Calculated properties

We ran r2SCAN on orthorhombic Y3Ga3Si (space group Imm2, #44) (remark: the magnetic order is undecided) and found that its net moment is 0.1 μB per atom. We ran r2SCAN on orthorhombic Ca3Au3In (space group Cmcm, #63) and found that its net moment is 0.0 μB per atom. When Nd3AgSiS7 (space group P63) is calculated with HSE06 (remark: 4f moments left out), the net moment is 0.0 μB per atom. When tetragonal ScTi2Rh2 (space group I4/mmm, #139) is calculated with r2SCAN, the net moment is 0.0 μB per atom. We ran HSEsol on monoclinic KCa7Sn4Se16 (space group C2/m, #12) and found that its net moment is 0.0 μB per atom. We ran r2SCAN on orthorhombic LaNiO3 (space group Pnma, #62) and found that its net moment is 0.2 μB per atom. We ran r2SCAN on Pt3Te2 (space group R32) and found that its net moment is 0.0 μB per atom. We ran r2SCAN on Hf5B6 (space group Cmmm) and found that its net moment is 0.0 μB per atom. We ran r2SCAN+rVV10 on cubic BaSrCaMoO6 (space group F-43m, #216) and found that its net moment is 0.0 μB per atom. We ran r2SCAN on tetragonal Sc2Si (space group I4/mcm, #140) and found that its net moment is 0.6 μB per atom. When tetragonal Ca3Hg2 (space group P4/mbm, #127) is calculated with r2SCAN+rVV10, the net moment is 0.0 μB per atom. When hexagonal ErNiAs (space group P6_3/mmc, #194) is calculated with r2SCAN (remark: 4f moments left out), the net moment is 0.0 μB per atom. When tetragonal Ra3Er2O5I2 (space group I4/mmm, #139) is calculated with r2SCAN (remark: 4f moments left out), the net moment is 0.0 μB per atom. We ran HSEsol on rhombohedral perovskite BaTiO3 and found that its net moment is 0.0 μB per atom. When tetragonal CuIn2AsS2 (space group I-4m2, #119) is calculated with HSE06, the net moment is 0.0 μB per atom. When monoclinic Pm2SeO6 (space group P2_1/c, #14) is calculated with r2SCAN (remark: 4f moments left out), the net moment is 0.0 μB per atom.